Computed values

Formula & Space group & Method & Energy above the convex hull [meV per atom] & Cohesive energy of the solid [eV/atom] & Volumetric mass density [g/cm3] & SOC-corrected formation energy [eV/atom] \\
\hline
Cs2SbAs & Imm2 & r²SCAN+rVV10 & 58 & 2.42 & 4.73 & -0.566 \\